Relaxed structures from a DFT study of the etch step (*O)Si(OH)3 + H2O(g) + H2O(g) → *OH + H2O(g) + Si(OH)4(g) (H2O breaking the last Si-O back bond, with a second H2O as the proton's relay; once the site has reacted with 2 H2O) on amorphous Si2N2O with 1.7 NH2, 3.4 OH and 3.4 NH per nm²

They can include metastable forms, forms that only their symmetry keeps from distorting, and reference structures, such as a clean host or a free molecule. Many lattices were held, and may come from another functional. Learned potentials proposed many of the starting structures, and made any amorphous part.

A slab (32 H, 38 N, 22 O and 35 Si atoms), relaxed in r2SCAN+rVV10 with the first 43 atoms held:
127
Lattice="10.922 0 0 0.0679 10.7905 0 0 0 27.5" pbc="T T F"
H 0.708 9.594 6
H 10.115 7.177 6.79
N 0.896 10.101 6.853
H 7.609 5.787 6.981
H 4.85 7.588 7.139
H 3.106 3.447 7.18
H 0.412 4.178 7.151
H 6.426 8.573 7.28
H 3.903 5.499 7.486
H 7.761 3.693 7.649
O 9.733 1.228 7.785
H 4.053 0.94 7.923
N 7.094 8.241 7.956
Si 10.594 10.637 7.956
N 2.712 3.195 8.079
Si 4.576 6.609 8.206
Si 7.427 6.565 8.23
Si 10.137 7.73 8.165
N 9.49 9.339 8.226
N 7.232 0.273 8.261
Si 1.631 9.395 8.302
H 3.095 9.39 8.338
N 7.762 3.069 8.437
Si 1.142 3.917 8.402
H 6.286 0.528 8.525
Si 8.35 1.501 8.583
N 0.922 7.84 8.628
Si 3.59 1.934 8.909
Si 7.85 9.495 8.861
N 6.018 6.035 9.082
N 8.939 6.819 9.06
N 0.775 10.541 9.269
N 3.588 7.161 9.469
O 0.424 2.97 9.571
N 1.164 5.246 9.554
Si 1.85 6.815 9.665
O 4.874 2.335 9.835
O 2.588 1.441 10.069
Si 8.107 3.356 10.133
N 8.503 1.684 10.305
N 9.365 4.446 10.44
Si 9.002 6.091 10.548
Si 0.161 4.258 10.594
Si 1.469 0.426 10.613
N 7.694 9.633 10.602
Si 6.153 5.446 10.713
N 6.683 3.815 10.953
Si 7.799 0.508 11.223
Si 3.824 7.127 11.201
Si 5.595 2.519 11.286
O 10.326 6.6 11.31
N 2.092 7.229 11.349
O 2.451 10.001 11.26
N 7.499 6.325 11.353
O 4.769 5.817 11.47
N 0.481 1.025 11.927
N 6.277 1.029 11.857
O 4.4 8.326 12.149
Si 1.8 8.751 12.067
N 0.135 9.09 12.094
N 0.378 4.004 12.349
Si 7.975 9.22 12.314
O 4.746 3.114 12.499
N 8.82 10.733 12.522
Si 10.416 7.626 12.583
Si 10.482 10.6 12.703
Si 0.855 2.423 12.9
Si 7.937 6.461 12.992
N 8.813 7.923 12.973
Si 5.892 0.18 13.341
N 2.477 2.318 13.383
N 6.627 9.356 13.385
Si 3.679 3.525 13.635
Si 3.97 8.982 13.641
Si 10.639 5.06 13.679
N 8.876 5.174 13.684
N 0.326 6.697 13.734
N 2.309 8.632 13.714
N 4.282 10.721 13.669
O 3.389 4.992 13.966
O 0.02 2.139 14.3
N 6.815 6.528 14.263
O 10.69 10.448 14.338
Si 3.215 1.127 14.374
O 6.535 1.088 14.534
Si 6.421 8.179 14.705
O 6.711 3.771 14.827
Si 1.436 7.562 14.786
Si 7.61 5.116 14.914
N 4.759 8.313 14.98
N 4.291 2.467 15.131
Si 0.338 0.846 15.246
N 0.152 4.525 15.273
H 2.919 5.86 15.265
Si 6.088 2.381 15.372
H 4.196 7.593 15.445
N 2.025 0.544 15.451
H 10.781 8.934 15.545
H 10.536 3.743 15.625
N 2.491 6.665 15.766
H 2.254 10.406 15.837
H 1.515 3.923 15.891
H 0.05 5.312 15.907
O 0.552 8.371 15.916
O 7.335 8.628 15.991
O 2.04 3.402 16.579
N 8.04 5.314 16.569
H 9.577 0.881 16.695
O 10.538 0.96 16.69
Si 3.582 3.048 16.692
H 2.163 6.429 16.693
H 8.75 6.009 16.771
H 6.946 8.299 16.818
N 6.674 2.095 16.944
O 4.575 4.264 17.111
H 8.208 4.47 17.105
H 6.569 1.142 17.269
H 6.649 6.206 17.322
H 5.152 6.584 17.361
H 6.442 2.729 17.697
O 3.738 1.865 17.811
O 5.995 6.792 17.791
H 2.953 1.309 17.862
H 4.896 4.278 18.042
H 5.953 5.559 19.107
O 5.887 4.626 19.41
H 5.503 4.648 20.291

A slab (32 H, 38 N, 22 O and 35 Si atoms), relaxed in r2SCAN+rVV10 with the first 43 atoms held:
127
Lattice="10.922 0 0 0.0679 10.7905 0 0 0 27.5" pbc="T T F"
H 0.708 9.594 6
H 10.115 7.177 6.79
N 0.896 10.101 6.853
H 7.609 5.787 6.981
H 4.85 7.588 7.139
H 3.106 3.447 7.18
H 0.412 4.178 7.151
H 6.426 8.573 7.28
H 3.903 5.499 7.486
H 7.761 3.693 7.649
O 9.733 1.228 7.785
H 4.053 0.94 7.923
N 7.094 8.241 7.956
Si 10.594 10.637 7.956
N 2.712 3.195 8.079
Si 4.576 6.609 8.206
Si 7.427 6.565 8.23
Si 10.137 7.73 8.165
N 9.49 9.339 8.226
N 7.232 0.273 8.261
Si 1.631 9.395 8.302
H 3.095 9.39 8.338
N 7.762 3.069 8.437
Si 1.142 3.917 8.402
H 6.286 0.528 8.525
Si 8.35 1.501 8.583
N 0.922 7.84 8.628
Si 3.59 1.934 8.909
Si 7.85 9.495 8.861
N 6.018 6.035 9.082
N 8.939 6.819 9.06
N 0.775 10.541 9.269
N 3.588 7.161 9.469
O 0.424 2.97 9.571
N 1.164 5.246 9.554
Si 1.85 6.815 9.665
O 4.874 2.335 9.835
O 2.588 1.441 10.069
Si 8.107 3.356 10.133
N 8.503 1.684 10.305
N 9.365 4.446 10.44
Si 9.002 6.091 10.548
Si 0.161 4.258 10.594
Si 1.463 0.433 10.614
N 7.665 9.653 10.609
Si 6.162 5.46 10.722
N 6.687 3.828 10.952
Si 3.831 7.194 11.18
Si 7.779 0.531 11.251
Si 5.584 2.541 11.279
O 10.328 6.606 11.306
N 2.103 7.245 11.348
O 2.444 10.013 11.267
N 7.51 6.326 11.368
O 4.794 5.895 11.509
N 0.462 1.031 11.914
N 6.277 1.088 11.943
O 4.394 8.372 12.148
Si 1.795 8.764 12.076
N 0.13 9.091 12.093
O 4.605 3.281 12.291
N 0.388 4.015 12.342
Si 7.962 9.222 12.324
N 8.811 10.731 12.531
Si 10.415 7.626 12.582
Si 10.475 10.604 12.701
Si 0.832 2.424 12.895
Si 7.96 6.447 13.012
N 8.812 7.922 12.981
Si 5.907 0.195 13.437
N 2.436 2.324 13.396
H 4.156 5.509 13.427
N 6.627 9.351 13.408
Si 3.729 3.399 13.627
Si 10.674 5.052 13.703
N 8.912 5.168 13.707
N 0.341 6.7 13.729
N 2.306 8.635 13.72
Si 3.966 9.005 13.66
N 4.283 10.717 13.723
O 3.49 4.979 13.894
O 10.894 2.134 14.278
N 6.82 6.485 14.273
O 10.704 10.448 14.33
Si 3.237 1.167 14.436
O 6.6 1.026 14.668
Si 6.433 8.153 14.711
O 6.712 3.726 14.754
Si 1.407 7.595 14.794
N 4.362 2.432 14.905
Si 7.626 5.049 14.908
N 4.765 8.263 14.957
Si 0.329 0.86 15.241
N 0.298 4.504 15.252
Si 6.005 2.379 15.368
N 2.009 0.617 15.491
H 2.932 5.892 15.51
H 4.212 7.608 15.507
H 10.789 9.007 15.519
H 10.721 3.727 15.664
N 2.399 6.692 15.826
H 0.345 5.288 15.895
O 0.517 8.405 15.909
O 7.35 8.608 15.986
H 2.263 10.58 16.05
H 1.766 3.932 16.275
H 9.542 0.765 16.639
N 8.084 5.131 16.574
O 10.487 0.953 16.667
H 8.971 5.581 16.768
H 2.266 6.741 16.826
H 7.051 8.188 16.81
N 6.427 2.242 17.019
H 8.043 4.221 17.031
O 4.578 4.768 16.967
O 2.156 3.562 17.094
H 6.579 1.294 17.339
H 5.039 5.578 17.271
H 6.968 6.135 17.47
H 5.861 2.741 17.695
O 6.254 6.761 17.794
Si 3.378 4.217 17.912
H 3.518 2.168 18.727
O 2.961 5.52 18.825
H 6.247 6.716 18.755
O 3.912 3.026 18.908
H 2.36 5.353 19.555

A slab (32 H, 38 N, 22 O and 35 Si atoms), relaxed in r2SCAN+rVV10 with the first 43 atoms held:
127
Lattice="10.922 0 0 0.0679 10.7905 0 0 0 27.5" pbc="T T F"
H 0.708 9.594 6
H 10.115 7.177 6.79
N 0.896 10.101 6.853
H 7.609 5.787 6.981
H 4.85 7.588 7.139
H 3.106 3.447 7.18
H 0.412 4.178 7.151
H 6.426 8.573 7.28
H 3.903 5.499 7.486
H 7.761 3.693 7.649
O 9.733 1.228 7.785
H 4.053 0.94 7.923
N 7.094 8.241 7.956
Si 10.594 10.637 7.956
N 2.712 3.195 8.079
Si 4.576 6.609 8.206
Si 7.427 6.565 8.23
Si 10.137 7.73 8.165
N 9.49 9.339 8.226
N 7.232 0.273 8.261
Si 1.631 9.395 8.302
H 3.095 9.39 8.338
N 7.762 3.069 8.437
Si 1.142 3.917 8.402
H 6.286 0.528 8.525
Si 8.35 1.501 8.583
N 0.922 7.84 8.628
Si 3.59 1.934 8.909
Si 7.85 9.495 8.861
N 6.018 6.035 9.082
N 8.939 6.819 9.06
N 0.775 10.541 9.269
N 3.588 7.161 9.469
O 0.424 2.97 9.571
N 1.164 5.246 9.554
Si 1.85 6.815 9.665
O 4.874 2.335 9.835
O 2.588 1.441 10.069
Si 8.107 3.356 10.133
N 8.503 1.684 10.305
N 9.365 4.446 10.44
Si 9.002 6.091 10.548
Si 0.161 4.258 10.594
Si 1.472 0.424 10.619
N 7.647 9.643 10.588
Si 6.154 5.452 10.714
N 6.69 3.824 10.944
Si 7.759 0.526 11.233
Si 3.817 7.141 11.192
Si 5.573 2.561 11.295
O 10.334 6.629 11.281
O 2.437 9.993 11.278
N 7.505 6.316 11.354
N 2.085 7.234 11.353
O 4.777 5.85 11.48
N 0.505 1.045 11.941
N 6.252 1.078 11.921
Si 1.805 8.748 12.109
O 4.357 8.302 12.187
N 0.141 9.107 12.201
N 0.437 4.028 12.343
Si 7.969 9.188 12.276
O 4.68 3.373 12.364
N 8.806 10.705 12.487
Si 10.402 7.616 12.58
Si 10.462 10.653 12.717
Si 0.941 2.45 12.893
Si 7.954 6.399 12.996
N 8.799 7.889 12.967
N 6.621 9.274 13.329
Si 5.907 0.118 13.382
N 2.552 2.34 13.403
Si 10.664 5.031 13.701
N 8.913 5.127 13.678
N 0.315 6.677 13.724
Si 3.96 8.929 13.694
N 4.292 10.625 13.672
Si 3.886 3.348 13.756
N 2.295 8.589 13.775
N 6.792 6.392 14.233
O 0.094 2.238 14.286
Si 3.306 1.088 14.405
O 10.575 10.652 14.366
O 6.694 0.848 14.609
O 3.811 4.766 14.571
Si 6.47 8.076 14.635
O 6.96 3.492 14.773
Si 1.197 7.715 14.804
N 4.517 2.233 14.899
Si 7.632 4.969 14.89
N 4.818 8.259 15
H 10.626 9.326 15.217
Si 0.379 0.965 15.27
N 0.201 4.544 15.325
N 2.036 0.586 15.406
Si 6.155 2.185 15.413
H 4.444 7.446 15.484
H 10.71 3.663 15.605
O 0.162 8.605 15.69
H 10.74 5.266 15.935
O 7.477 8.403 15.887
H 7.794 9.31 15.94
H 1.709 5.891 16.111
N 1.889 6.888 16.15
H 2.371 10.732 16.144
H 1.86 3.993 16.196
Si 3.982 4.699 16.23
N 7.888 5.242 16.56
H 4.61 9.709 16.611
O 10.635 1.174 16.722
H 3.399 6.7 16.725
O 5.3 3.919 16.805
O 2.638 3.957 16.799
O 4.246 6.177 16.834
H 8.097 6.192 16.85
N 6.543 1.651 16.998
H 6.036 4.539 16.999
H 1.418 7.24 16.979
H 7.347 1.042 17.079
H 8.374 4.558 17.124
O 4.308 10.484 17.116
H 5.016 0.287 17.166
H 0.403 1.282 17.425
H 6.448 2.254 17.799
H 2.267 2.395 17.886
H 2.583 0.925 18.159
O 1.906 1.599 18.317

A slab (32 H, 38 N, 22 O and 35 Si atoms), relaxed in r2SCAN+rVV10 with the first 43 atoms held:
127
Lattice="10.922 0 0 0.0679 10.7905 0 0 0 27.5" pbc="T T F"
H 0.708 9.594 6
H 10.115 7.177 6.79
N 0.896 10.101 6.853
H 7.609 5.787 6.981
H 4.85 7.588 7.139
H 3.106 3.447 7.18
H 0.412 4.178 7.151
H 6.426 8.573 7.28
H 3.903 5.499 7.486
H 7.761 3.693 7.649
O 9.733 1.228 7.785
H 4.053 0.94 7.923
N 7.094 8.241 7.956
Si 10.594 10.637 7.956
N 2.712 3.195 8.079
Si 4.576 6.609 8.206
Si 7.427 6.565 8.23
Si 10.137 7.73 8.165
N 9.49 9.339 8.226
N 7.232 0.273 8.261
Si 1.631 9.395 8.302
H 3.095 9.39 8.338
N 7.762 3.069 8.437
Si 1.142 3.917 8.402
H 6.286 0.528 8.525
Si 8.35 1.501 8.583
N 0.922 7.84 8.628
Si 3.59 1.934 8.909
Si 7.85 9.495 8.861
N 6.018 6.035 9.082
N 8.939 6.819 9.06
N 0.775 10.541 9.269
N 3.588 7.161 9.469
O 0.424 2.97 9.571
N 1.164 5.246 9.554
Si 1.85 6.815 9.665
O 4.874 2.335 9.835
O 2.588 1.441 10.069
Si 8.107 3.356 10.133
N 8.503 1.684 10.305
N 9.365 4.446 10.44
Si 9.002 6.091 10.548
Si 0.161 4.258 10.594
Si 1.472 0.425 10.616
N 7.65 9.649 10.59
Si 6.154 5.453 10.715
N 6.687 3.824 10.947
Si 7.761 0.529 11.239
Si 3.817 7.147 11.191
Si 5.569 2.562 11.299
O 10.339 6.62 11.276
O 2.44 9.996 11.274
N 7.506 6.318 11.35
N 2.086 7.233 11.353
O 4.779 5.858 11.484
N 0.51 1.05 11.938
N 6.253 1.082 11.933
Si 1.805 8.75 12.1
O 4.343 8.32 12.18
N 0.139 9.104 12.161
N 0.439 4.024 12.345
Si 7.969 9.192 12.279
O 4.667 3.369 12.368
N 8.81 10.709 12.494
Si 10.404 7.619 12.564
Si 10.471 10.645 12.7
Si 0.935 2.448 12.904
Si 7.959 6.403 12.99
N 8.803 7.891 12.959
N 6.617 9.271 13.327
Si 5.905 0.114 13.39
N 2.543 2.352 13.437
Si 10.67 5.036 13.694
N 8.921 5.127 13.662
N 0.314 6.685 13.714
Si 3.95 8.934 13.695
N 4.284 10.636 13.681
Si 3.888 3.359 13.77
N 2.279 8.607 13.773
N 6.799 6.383 14.226
O 0.086 2.218 14.298
O 10.637 10.611 14.337
Si 3.306 1.098 14.419
O 6.688 0.832 14.63
O 3.821 4.783 14.579
Si 6.457 8.065 14.632
O 6.982 3.482 14.758
Si 1.193 7.715 14.798
N 4.525 2.244 14.912
Si 7.648 4.963 14.872
N 4.814 8.25 14.971
Si 0.382 0.939 15.27
N 0.215 4.543 15.311
H 10.602 9.292 15.251
Si 6.17 2.187 15.411
N 2.056 0.603 15.461
H 4.429 7.509 15.546
H 10.744 3.652 15.587
O 0.165 8.586 15.716
H 10.754 5.256 15.93
O 7.48 8.367 15.879
H 1.728 5.852 16.015
H 7.647 9.3 16.049
N 1.886 6.85 16.118
Si 4.029 4.754 16.234
H 2.314 10.681 16.162
H 1.95 3.907 16.28
N 7.914 5.247 16.542
O 10.578 1.115 16.696
H 3.378 6.723 16.722
O 5.362 3.997 16.788
O 4.247 6.234 16.847
H 8.117 6.206 16.809
O 2.735 3.966 16.859
N 6.538 1.711 17.016
H 6.117 4.606 16.954
H 1.382 7.142 16.952
H 7.241 0.992 17.112
H 8.437 4.582 17.096
H 0.234 0.833 17.449
H 4.562 1.438 17.823
H 3.387 2.435 17.768
H 6.583 2.377 17.77
O 3.708 1.647 18.243
O 1.509 0.185 18.39
H 2.368 0.688 18.371
H 1.461 10.677 19.295

A slab (32 H, 38 N, 22 O and 35 Si atoms), relaxed in r2SCAN+rVV10 with the first 43 atoms held:
127
Lattice="10.922 0 0 0.0679 10.7905 0 0 0 27.5" pbc="T T F"
H 0.708 9.594 6
H 10.115 7.177 6.79
N 0.896 10.101 6.853
H 7.609 5.787 6.981
H 4.85 7.588 7.139
H 3.106 3.447 7.18
H 0.412 4.178 7.151
H 6.426 8.573 7.28
H 3.903 5.499 7.486
H 7.761 3.693 7.649
O 9.733 1.228 7.785
H 4.053 0.94 7.923
N 7.094 8.241 7.956
Si 10.594 10.637 7.956
N 2.712 3.195 8.079
Si 4.576 6.609 8.206
Si 7.427 6.565 8.23
Si 10.137 7.73 8.165
N 9.49 9.339 8.226
N 7.232 0.273 8.261
Si 1.631 9.395 8.302
H 3.095 9.39 8.338
N 7.762 3.069 8.437
Si 1.142 3.917 8.402
H 6.286 0.528 8.525
Si 8.35 1.501 8.583
N 0.922 7.84 8.628
Si 3.59 1.934 8.909
Si 7.85 9.495 8.861
N 6.018 6.035 9.082
N 8.939 6.819 9.06
N 0.775 10.541 9.269
N 3.588 7.161 9.469
O 0.424 2.97 9.571
N 1.164 5.246 9.554
Si 1.85 6.815 9.665
O 4.874 2.335 9.835
O 2.588 1.441 10.069
Si 8.107 3.356 10.133
N 8.503 1.684 10.305
N 9.365 4.446 10.44
Si 9.002 6.091 10.548
Si 0.161 4.258 10.594
Si 1.467 0.428 10.614
N 7.67 9.646 10.6
Si 6.154 5.459 10.72
N 6.686 3.824 10.952
Si 7.781 0.52 11.236
Si 3.826 7.159 11.192
Si 5.587 2.541 11.28
O 10.337 6.601 11.293
O 2.452 10.007 11.258
N 7.501 6.332 11.351
N 2.096 7.237 11.35
O 4.775 5.855 11.491
N 0.485 1.034 11.928
N 6.257 1.058 11.9
Si 1.801 8.763 12.073
N 0.134 9.097 12.091
O 4.374 8.347 12.16
Si 7.97 9.205 12.305
O 4.666 3.283 12.377
N 0.428 4.003 12.35
N 8.811 10.724 12.519
Si 10.418 7.627 12.566
Si 10.478 10.61 12.701
Si 0.893 2.413 12.914
Si 7.949 6.444 12.995
N 8.818 7.913 12.963
Si 5.903 0.124 13.364
N 2.516 2.251 13.426
N 6.617 9.297 13.362
N 8.893 5.152 13.645
Si 3.779 3.358 13.691
Si 10.642 5.061 13.674
N 0.329 6.702 13.718
N 2.288 8.649 13.726
Si 3.959 8.958 13.677
N 4.297 10.684 13.728
O 0.063 2.153 14.315
N 6.827 6.467 14.262
O 10.7 10.479 14.33
Si 3.249 1.079 14.482
O 6.644 0.951 14.558
O 3.564 4.627 14.596
O 6.797 3.64 14.691
Si 6.435 8.123 14.711
Si 1.36 7.627 14.798
Si 7.622 5.032 14.885
N 4.771 8.249 14.974
N 4.426 2.363 15.093
Si 0.347 0.854 15.268
Si 6.198 2.278 15.342
N 0.151 4.549 15.264
H 2.911 6.01 15.406
N 2.025 0.566 15.541
H 4.234 7.589 15.537
H 10.624 8.937 15.528
H 10.578 3.748 15.631
N 2.401 6.786 15.822
H 1.574 4.096 15.923
H 0.043 5.336 15.896
O 0.421 8.407 15.894
O 7.369 8.608 15.951
H 2.259 10.525 16.102
Si 3.79 3.724 16.283
N 8.1 5.111 16.528
O 2.206 3.747 16.61
O 4.953 4.849 16.601
H 9.549 0.908 16.676
O 10.51 0.978 16.69
H 8.887 5.706 16.756
H 2.086 6.566 16.755
H 7.135 8.193 16.812
N 6.804 2.071 16.924
H 8.179 4.216 17.001
H 6.832 1.088 17.178
H 5.257 4.838 17.525
H 7.06 6.264 17.64
H 6.293 2.554 17.654
O 4.12 2.804 17.727
H 3.315 2.339 17.977
O 6.793 7.072 18.128
H 5.961 6.841 18.555
H 4.778 3.818 19.019
O 5.301 4.595 19.33
H 5.973 4.257 19.928

A slab (26 H, 38 N, 17 O and 34 Si atoms), relaxed in r2SCAN+rVV10 with the first 43 atoms held:
115
Lattice="10.922 0 0 0.0679 10.7905 0 0 0 27.5" pbc="T T F"
H 0.708 9.594 6
H 10.115 7.177 6.79
N 0.896 10.101 6.853
H 7.609 5.787 6.981
H 4.85 7.588 7.139
H 3.106 3.447 7.18
H 0.412 4.178 7.151
H 6.426 8.573 7.28
H 3.903 5.499 7.486
H 7.761 3.693 7.649
O 9.733 1.228 7.785
H 4.053 0.94 7.923
N 7.094 8.241 7.956
Si 10.594 10.637 7.956
N 2.712 3.195 8.079
Si 4.576 6.609 8.206
Si 7.427 6.565 8.23
Si 10.137 7.73 8.165
N 9.49 9.339 8.226
N 7.232 0.273 8.261
Si 1.631 9.395 8.302
H 3.095 9.39 8.338
N 7.762 3.069 8.437
Si 1.142 3.917 8.402
H 6.286 0.528 8.525
Si 8.35 1.501 8.583
N 0.922 7.84 8.628
Si 3.59 1.934 8.909
Si 7.85 9.495 8.861
N 6.018 6.035 9.082
N 8.939 6.819 9.06
N 0.775 10.541 9.269
N 3.588 7.161 9.469
O 0.424 2.97 9.571
N 1.164 5.246 9.554
Si 1.85 6.815 9.665
O 4.874 2.335 9.835
O 2.588 1.441 10.069
Si 8.107 3.356 10.133
N 8.503 1.684 10.305
N 9.365 4.446 10.44
Si 9.002 6.091 10.548
Si 0.161 4.258 10.594
Si 1.463 0.433 10.615
N 7.663 9.655 10.608
Si 6.163 5.459 10.72
N 6.686 3.826 10.952
Si 3.832 7.192 11.179
Si 7.782 0.531 11.252
Si 5.584 2.542 11.279
O 10.325 6.61 11.309
N 2.103 7.244 11.349
O 2.442 10.009 11.268
N 7.51 6.322 11.363
O 4.792 5.89 11.506
N 0.464 1.027 11.919
N 6.28 1.091 11.945
O 4.399 8.369 12.148
Si 1.793 8.761 12.078
N 0.128 9.089 12.104
O 4.607 3.271 12.301
N 0.381 4.019 12.34
Si 7.957 9.218 12.319
N 8.809 10.727 12.534
Si 10.407 7.624 12.593
Si 10.473 10.602 12.705
Si 0.823 2.433 12.893
Si 7.957 6.431 13.009
N 8.801 7.918 12.981
Si 5.902 0.195 13.43
N 2.43 2.335 13.396
H 4.204 5.509 13.415
N 6.614 9.351 13.396
Si 3.721 3.411 13.627
Si 10.675 5.051 13.731
N 8.913 5.176 13.721
N 0.339 6.709 13.743
N 2.315 8.636 13.721
Si 3.974 9.011 13.655
N 4.276 10.728 13.712
O 3.54 4.996 13.907
N 6.784 6.458 14.235
O 10.875 2.12 14.266
O 10.693 10.438 14.341
Si 3.232 1.176 14.425
O 6.574 1.008 14.689
O 6.778 3.676 14.741
Si 6.43 8.112 14.679
Si 1.419 7.593 14.793
N 4.345 2.451 14.923
Si 7.633 5.049 14.935
N 4.775 8.286 14.966
Si 0.322 0.858 15.228
N 0.353 4.481 15.228
Si 5.992 2.386 15.363
N 2.01 0.616 15.487
H 2.831 5.824 15.489
H 4.211 7.627 15.508
H 10.817 9.007 15.541
H 10.811 3.696 15.655
N 2.441 6.697 15.824
H 0.455 5.232 15.898
O 0.571 8.43 15.926
O 7.417 8.438 15.95
H 2.253 10.519 15.953
H 7.554 9.376 16.12
O 10.44 0.959 16.64
N 8.073 5.16 16.559
H 2.152 6.652 16.79
H 8.359 6.053 16.936
N 6.221 2.385 17.059
H 7.543 4.608 17.221
H 0.063 1.035 17.426
H 7.065 1.96 17.421
H 5.431 2.123 17.63

A slab (26 H, 38 N, 17 O and 34 Si atoms), relaxed in r2SCAN+rVV10 with the first 43 atoms held:
115
Lattice="10.922 0 0 0.0679 10.7905 0 0 0 27.5" pbc="T T F"
H 0.708 9.594 6
H 10.115 7.177 6.79
N 0.896 10.101 6.853
H 7.609 5.787 6.981
H 4.85 7.588 7.139
H 3.106 3.447 7.18
H 0.412 4.178 7.151
H 6.426 8.573 7.28
H 3.903 5.499 7.486
H 7.761 3.693 7.649
O 9.733 1.228 7.785
H 4.053 0.94 7.923
N 7.094 8.241 7.956
Si 10.594 10.637 7.956
N 2.712 3.195 8.079
Si 4.576 6.609 8.206
Si 7.427 6.565 8.23
Si 10.137 7.73 8.165
N 9.49 9.339 8.226
N 7.232 0.273 8.261
Si 1.631 9.395 8.302
H 3.095 9.39 8.338
N 7.762 3.069 8.437
Si 1.142 3.917 8.402
H 6.286 0.528 8.525
Si 8.35 1.501 8.583
N 0.922 7.84 8.628
Si 3.59 1.934 8.909
Si 7.85 9.495 8.861
N 6.018 6.035 9.082
N 8.939 6.819 9.06
N 0.775 10.541 9.269
N 3.588 7.161 9.469
O 0.424 2.97 9.571
N 1.164 5.246 9.554
Si 1.85 6.815 9.665
O 4.874 2.335 9.835
O 2.588 1.441 10.069
Si 8.107 3.356 10.133
N 8.503 1.684 10.305
N 9.365 4.446 10.44
Si 9.002 6.091 10.548
Si 0.161 4.258 10.594
Si 1.463 0.433 10.615
N 7.664 9.655 10.608
Si 6.163 5.459 10.72
N 6.685 3.826 10.951
Si 3.831 7.192 11.18
Si 7.782 0.531 11.252
Si 5.585 2.541 11.279
O 10.325 6.61 11.309
N 2.103 7.244 11.349
O 2.442 10.009 11.268
N 7.51 6.323 11.362
O 4.791 5.89 11.506
N 0.465 1.028 11.92
N 6.281 1.091 11.945
O 4.398 8.368 12.149
Si 1.792 8.761 12.078
N 0.127 9.089 12.103
O 4.609 3.27 12.303
N 0.382 4.019 12.341
Si 7.957 9.218 12.32
N 8.809 10.728 12.535
Si 10.406 7.624 12.592
Si 10.473 10.603 12.705
Si 0.824 2.433 12.894
Si 7.956 6.431 13.009
N 8.8 7.917 12.981
Si 5.902 0.194 13.429
N 2.431 2.336 13.398
H 4.207 5.508 13.416
N 6.613 9.35 13.396
Si 3.723 3.41 13.63
Si 10.674 5.052 13.731
N 8.913 5.177 13.721
N 0.337 6.71 13.743
N 2.314 8.637 13.721
Si 3.973 9.011 13.655
N 4.275 10.728 13.712
O 3.543 4.996 13.908
N 6.783 6.459 14.234
O 10.876 2.12 14.267
O 10.695 10.438 14.341
Si 3.233 1.177 14.426
O 6.576 1.006 14.688
O 6.777 3.677 14.745
Si 6.428 8.112 14.678
Si 1.418 7.594 14.793
N 4.348 2.449 14.924
Si 7.632 5.05 14.935
N 4.773 8.287 14.966
Si 0.323 0.857 15.228
N 0.35 4.483 15.23
Si 5.995 2.383 15.364
N 2.011 0.62 15.491
H 2.829 5.826 15.482
H 4.209 7.628 15.507
H 10.813 9.001 15.547
H 10.807 3.695 15.652
N 2.442 6.697 15.822
H 0.434 5.234 15.902
O 0.57 8.427 15.929
O 7.416 8.434 15.95
H 2.254 10.523 15.959
H 7.543 9.371 16.133
O 10.438 0.951 16.639
N 8.072 5.166 16.559
H 2.145 6.644 16.786
H 8.365 6.059 16.931
N 6.226 2.379 17.06
H 7.543 4.618 17.226
H 0.057 1.05 17.425
H 7.072 1.957 17.419
H 5.438 2.108 17.63
